According to r2SCAN+rVV10, amorphous Ge29As22Se27S22 (remark: a learned potential made the glass) has a harmonic phonon specific heat at 100 K of 0.233 kJ/(kg K), a harmonic phonon specific heat at 150 K of 0.291 kJ/(kg K), a harmonic phonon specific heat at 200 K of 0.322 kJ/(kg K), a harmonic phonon specific heat at 250 K of 0.340 kJ/(kg K), a harmonic phonon specific heat at 300 K of 0.350 kJ/(kg K) and a harmonic phonon specific heat at 400 K of 0.362 kJ/(kg K).

At the r2SCAN level, a-W₅₈Ir₂₅Fe₁₇ (at.%) (remark: a learned potential made the glass; some cells are partly ordered) shows a harmonic phonon specific heat at 100 K of 0.106 kJ/(kg K), a harmonic phonon specific heat at 150 K of 0.127 kJ/(kg K), a harmonic phonon specific heat at 200 K of 0.137 kJ/(kg K), a harmonic phonon specific heat at 250 K of 0.142 kJ/(kg K), a harmonic phonon specific heat at 300 K of 0.145 kJ/(kg K) and a harmonic phonon specific heat at 400 K of 0.148 kJ/(kg K).

At the r2SCAN+rVV10 level, non-crystalline SnO₂-ZrO₂-GeO₂ (molar ratio 80:14:6) (remark: a learned potential made the glass) shows a harmonic phonon specific heat at 100 K of 0.158 kJ/(kg K), a harmonic phonon specific heat at 150 K of 0.239 kJ/(kg K), a harmonic phonon specific heat at 200 K of 0.304 kJ/(kg K), a harmonic phonon specific heat at 250 K of 0.352 kJ/(kg K), a harmonic phonon specific heat at 300 K of 0.388 kJ/(kg K) and a harmonic phonon specific heat at 400 K of 0.434 kJ/(kg K).

According to r2SCAN+rVV10, non-crystalline Sb₁₀Te₂₁Se₆₉ (at.%) (remark: a learned potential made the glass) has a harmonic phonon specific heat at 100 K of 0.206 kJ/(kg K), a harmonic phonon specific heat at 150 K of 0.235 kJ/(kg K), a harmonic phonon specific heat at 200 K of 0.247 kJ/(kg K), a harmonic phonon specific heat at 250 K of 0.254 kJ/(kg K), a harmonic phonon specific heat at 300 K of 0.258 kJ/(kg K) and a harmonic phonon specific heat at 400 K of 0.262 kJ/(kg K).

At the r2SCAN+rVV10 level, amorphous Zn79In21 oxide (remark: a learned potential made the glass) shows a harmonic phonon specific heat at 500 K of 0.517 kJ/(kg K) and a harmonic phonon specific heat at 600 K of 0.530 kJ/(kg K).

At the r2SCAN+rVV10 level, amorphous Al73Ge27 oxide (remark: a learned potential made the glass) shows a harmonic phonon specific heat at 100 K of 0.210 kJ/(kg K), a harmonic phonon specific heat at 150 K of 0.354 kJ/(kg K), a harmonic phonon specific heat at 200 K of 0.479 kJ/(kg K), a harmonic phonon specific heat at 250 K of 0.581 kJ/(kg K), a harmonic phonon specific heat at 300 K of 0.662 kJ/(kg K) and a harmonic phonon specific heat at 400 K of 0.774 kJ/(kg K).

According to r2SCAN+rVV10, non-crystalline Hf₀.₅₃Y₀.₄₇O₁.₅₁N₀.₁₇ (remark: a learned potential made the glass) has a harmonic phonon specific heat at 100 K of 0.139 kJ/(kg K), a harmonic phonon specific heat at 150 K of 0.206 kJ/(kg K), a harmonic phonon specific heat at 200 K of 0.257 kJ/(kg K), a harmonic phonon specific heat at 250 K of 0.294 kJ/(kg K), a harmonic phonon specific heat at 300 K of 0.320 kJ/(kg K) and a harmonic phonon specific heat at 400 K of 0.353 kJ/(kg K).

According to r2SCAN+rVV10, non-crystalline Ge₄₅S₅₅ (at.%) (remark: a learned potential made the glass) has a harmonic phonon specific heat at 500 K of 0.478 kJ/(kg K) and a harmonic phonon specific heat at 600 K of 0.483 kJ/(kg K).

According to r2SCAN+rVV10, non-crystalline Ge₂₉As₂₁Te₄₂Se₈ (at.%) (remark: a learned potential made the glass) has a harmonic phonon specific heat at 100 K of 0.191 kJ/(kg K), a harmonic phonon specific heat at 150 K of 0.222 kJ/(kg K), a harmonic phonon specific heat at 200 K of 0.236 kJ/(kg K), a harmonic phonon specific heat at 250 K of 0.243 kJ/(kg K), a harmonic phonon specific heat at 300 K of 0.248 kJ/(kg K) and a harmonic phonon specific heat at 400 K of 0.252 kJ/(kg K).

At the r2SCAN+rVV10 level, non-crystalline SiO₀.₈₂N₀.₇₉ (remark: a learned potential made the glass) shows a harmonic phonon specific heat at 100 K of 0.197 kJ/(kg K), a harmonic phonon specific heat at 150 K of 0.348 kJ/(kg K), a harmonic phonon specific heat at 200 K of 0.485 kJ/(kg K), a harmonic phonon specific heat at 250 K of 0.604 kJ/(kg K), a harmonic phonon specific heat at 300 K of 0.705 kJ/(kg K) and a harmonic phonon specific heat at 400 K of 0.859 kJ/(kg K).

At the r2SCAN+rVV10 level, non-crystalline Si₀.₅₉Sr₀.₂₄B₀.₁₇O₀.₆₁N₀.₇₁ (remark: a learned potential made the glass) shows a harmonic phonon specific heat at 100 K of 0.220 kJ/(kg K), a harmonic phonon specific heat at 150 K of 0.337 kJ/(kg K), a harmonic phonon specific heat at 200 K of 0.437 kJ/(kg K), a harmonic phonon specific heat at 250 K of 0.523 kJ/(kg K), a harmonic phonon specific heat at 300 K of 0.595 kJ/(kg K) and a harmonic phonon specific heat at 400 K of 0.702 kJ/(kg K).

According to r2SCAN, a-Co₈₄Hf₁₆ (at.%) (remark: a learned potential made the glass; some cells are partly ordered) has a harmonic phonon specific heat at 500 K of 0.311 kJ/(kg K) and a harmonic phonon specific heat at 600 K of 0.314 kJ/(kg K).